Simulation summary

* diaspore (aluminum oxyhydroxide): r²SCAN cohesion energy 5.40 eV per atom
* ThCr2Si2-type Pd2BaAs2 (space group I4/mmm, #139): r²SCAN lattice parameter a 4.510 Å, lattice constant c 10.458 Å [measured: a = 4.486, c = 10.315 Å (high-temperature form, ThCr2Si2 type)]